delta-Ti3Hg (Pm-3m) was studied in r²SCAN, where its Ti 3d contribution to N(EF) in states per eV per Ti atom equals 0.71 and its Hg 5d contribution to N(EF) in states per eV per Hg atom equals 0.038.

Within r2SCAN+rVV10, LaSe2 (lanthanum diselenide) (I4/mmm) is found to have a La 5d contribution to N(EF) in states per eV per La atom of 0.023, a La 4f contribution to N(EF) in states per eV per La atom of 0.023 and a Se 4p contribution to N(EF) in states per eV per Se atom of 0.19.

HfRuIrZn (F-43m) was studied in r²SCAN, where its Hf 5d contribution to N(EF) in states per eV per Hf atom equals 0.57, its Ru 4d contribution to N(EF) in states per eV per Ru atom equals 0.96, its Ir 5d contribution to N(EF) in states per eV per Ir atom equals 0.47 and its Zn 3d contribution to N(EF) in states per eV per Zn atom equals 0.022.

Co4MnSe8 (F-43m) was studied in r²SCAN, where its Co 3d contribution to N(EF) in states per eV per Co atom equals 0.20, its Mn 3d contribution to N(EF) in states per eV per Mn atom equals 0.12 and its Se 4p contribution to N(EF) in states per eV per Se atom equals 0.15.

Within r²SCAN, Al5MnRu6 (Cmmm) is found to have a Mn 3d contribution to N(EF) in states per eV per Mn atom of 0.35, a Ru 4d contribution to N(EF) in states per eV per Ru atom of 1.07 and an Al 3p contribution to N(EF) in states per eV per Al atom of 0.16.

In7Ir2La (I4/mmm) was studied in r²SCAN, where its La 5d contribution to N(EF) in states per eV per La atom equals 0.64, its La 4f contribution to N(EF) in states per eV per La atom equals 0.098, its Ir 5d contribution to N(EF) in states per eV per Ir atom equals 0.66, its In 5s contribution to N(EF) in states per eV per In atom equals 0.052 and its In 5p contribution to N(EF) in states per eV per In atom equals 0.36.

Within r²SCAN, Al2MgSc3 (P4/mmm) is found to have a Sc 3d contribution to N(EF) in states per eV per Sc atom of 0.88 and an Al 3p contribution to N(EF) in states per eV per Al atom of 0.18.

Within r²SCAN, LaSc5 (Cm) is found to have a La 5d contribution to N(EF) in states per eV per La atom of 0.85, a La 4f contribution to N(EF) in states per eV per La atom of 0.14 and a Sc 3d contribution to N(EF) in states per eV per Sc atom of 0.90.

Within r²SCAN, La3Cu2Si4 (C2/m) is found to have a La 5d contribution to N(EF) in states per eV per La atom of 0.56, a La 4f contribution to N(EF) in states per eV per La atom of 0.091, a Cu 3d contribution to N(EF) in states per eV per Cu atom of 0.11 and a Si 3p contribution to N(EF) in states per eV per Si atom of 0.29.

InLa2Se (Cmcm) was studied in r2SCAN+rVV10, where its La 5d contribution to N(EF) in states per eV per La atom equals 0.80, its La 4f contribution to N(EF) in states per eV per La atom equals 0.10, its In 5s contribution to N(EF) in states per eV per In atom equals 0.014, its In 5p contribution to N(EF) in states per eV per In atom equals 0.46 and its Se 4p contribution to N(EF) in states per eV per Se atom equals 0.039.

Within r2SCAN+U, AgLa7Mn8O24 (Pm-3m) is found to have an Ag 4d contribution to N(EF) in states per eV per Ag atom of 0.001, a La 5d contribution to N(EF) in states per eV per La atom of 0.002, a La 4f contribution to N(EF) in states per eV per La atom of 0.001, a Mn 3d contribution to N(EF) in states per eV per Mn atom of 0.21 and an O 2p contribution to N(EF) in states per eV per O atom of 0.050.

AuMn2Zr6 (Immm) was studied in r²SCAN, where its Zr 4d contribution to N(EF) in states per eV per Zr atom equals 0.96, its Mn 3d contribution to N(EF) in states per eV per Mn atom equals 0.41 and its Au 5d contribution to N(EF) in states per eV per Au atom equals 0.12.

Within r²SCAN, Cu3MnPd3 (P63/m) is found to have a Mn 3d contribution to N(EF) in states per eV per Mn atom of 0.22, a Pd 4d contribution to N(EF) in states per eV per Pd atom of 0.22 and a Cu 3d contribution to N(EF) in states per eV per Cu atom of 0.088.

Within r2SCAN+rVV10, Ba3SnN (Pm-3m) is found to have a Ba 5d contribution to N(EF) in states per eV per Ba atom of 0.52, a Sn 5s contribution to N(EF) in states per eV per Sn atom of 0.011, a Sn 5p contribution to N(EF) in states per eV per Sn atom of 2.41 and a N 2p contribution to N(EF) in states per eV per N atom of 1.35.

AgAu4La (F-43m) was studied in r²SCAN, where its La 5d contribution to N(EF) in states per eV per La atom equals 1.09, its La 4f contribution to N(EF) in states per eV per La atom equals 0.11, its Ag 4d contribution to N(EF) in states per eV per Ag atom equals 0.014 and its Au 5d contribution to N(EF) in states per eV per Au atom equals 0.15.

La2Au2SnSi (P3m1) was studied in r²SCAN, where its La 5d contribution to N(EF) in states per eV per La atom equals 0.62, its La 4f contribution to N(EF) in states per eV per La atom equals 0.046, its Au 5d contribution to N(EF) in states per eV per Au atom equals 0.039, its Sn 5s contribution to N(EF) in states per eV per Sn atom equals 0.007, its Sn 5p contribution to N(EF) in states per eV per Sn atom equals 0.15 and its Si 3p contribution to N(EF) in states per eV per Si atom equals 0.16.